First-principles data

Formula; Space group; Case; Functional; Remark; Result; expt.
RbLiBi2O6; R32; -; revTPSS; doubtful: it includes the strain energy of another functional's geometry; energy of formation -1.06 eV/atom; -
orthorhombic Si2GeO6; C222, no. 21; +1.2% (100) biaxial strain; DFT-PBEsol; -; mean electron mass 0.54 m_e; -
MoSi2; P6/mmm; -; rSCAN; -; density of states at the Fermi level 0.463 states/eV per atom; -
orthorhombic ordered Hf0.375Ti0.625N; Pmmm, no. 47; [100] axis strained uniaxially by +0.8%; DFT-PBE; -; "longest distance from Hf to its first shell of neighbours 2.223 Å; mean transverse strain -0.128 %"; -
monoclinic NiPdGe2; P2_1/m, no. 11; -; DFT-PBE; -; energy of formation -0.36 eV/atom; -
GeSb2Se2Te2; -; ultrathin sheet; TPSS; doubtful; ionization energy 5.72 eV; -
tetragonal ordered Mg0.5Cd0.5Te; I-42d, no. 122; -; DFT-PBEsol; -; "shear modulus (Hill average) 12.62 GPa; Young's modulus (Hill average) 34.16 GPa; elastic constant C11 48.72 GPa; elastic constant C12 33.51 GPa; elastic constant C13 33.72 GPa"; -
body-centered tetragonal ZnO; -; +3% (001) biaxial strain; DFT-PBEsol; doubtful; "lowest optical phonon at the zone centre (negative if imaginary) 62.54 cm⁻¹; mean electronic relative permittivity 5.689; long-wavelength refractive index (mean over directions) 2.385"; "unstrained ZnO (wurtzite, P63mc): electronic permittivity = 3.75; unstrained ZnO (zincite, P63mc): refractive index = 2"
rhombohedral ordered In1.5Al0.5O3; R3, no. 146; -; MACE-MPA-0+D3(BJ) (machine-learned potential); -; "shear modulus (Hill average) 78.44 GPa; Young's modulus (Hill average) 204.6 GPa; elastic constant C11 309.5 GPa; elastic constant C12 147.8 GPa; elastic constant C13 109.3 GPa; elastic constant C33 241.0 GPa"; -
RbCl; Fm-3m; on the lattice of KCl; r²SCAN+D3(BJ); -; Poisson's ratio (Hill average) 0.382; unstrained RbCl (rock salt, Fm-3m): Poisson's ratio = 0.299 (298 K, Hill average from single-crystal stiffnesses, ultrasonic pulse)
W2MoHfS8; P3m1; -; optB88-vdW; -; density of states within about 0.4 eV of the Fermi level 0.106 states/eV per atom; -
trigonal LaLuO3; P3m1, no. 156; -2.4% (0001) biaxial strain; SevenNet-0 (machine-learned potential); -; volume 14.4 Å³/atom; -